| Formula | System | Method | Remark | Incorporation energy (negative if favourable) [eV] |
|---|---|---|---|---|
| clean (110) surface of GaSb | reaction Zn (adatom) + Ga (top layer) → Zn (top layer) + Ga (adatom) (incorporation of an adatom), 1.58 nm² simulation cell | r²SCAN+rVV10 | not checked against measurements; includes a rearrangement of the surface | -0.20 |
| clean (110) surface of InP | reaction Zn (adatom) + In (top layer) → Zn (top layer) + In (adatom) (incorporation of an adatom), 1.47 nm² simulation cell | ωB97M-V//r²SCAN+rVV10 | not checked against measurements | -0.56 |
| clean (110) surface of GaSb | reaction Sn (adatom) + Ga (top layer) → Sn (top layer) + Ga (adatom) (incorporation of an adatom), 1.58 nm² simulation cell | rev-vdW-DF2//r²SCAN+rVV10 | not checked against measurements | -0.18 |